Simulation summary

Task: estimate the PBEsol result for a Ge dopant on a Si site in Sc3 Si1 Te2 in C2/m (1 in 6).
Answer: substitution energy -0.31 eV

Q: What does r²SCAN+D3(BJ)-ATM give for a Ga dopant on an In site in In3 Ti5 in P63/mcm (1 in 12)?
A: The density of states within about 0.4 eV of the Fermi level is 1.059 states/eV per atom.

Task: estimate the EAM (force field) result for Ag4 Pd4 Pt1 in I4/mmm.
Answer: volume 15.6 Å³ per atom

Q: What does HSE06 give for a (001) slab of Ru1 V3 in Cmcm (4.2 Å film)?
A: The calculated band gap is 0.00 eV.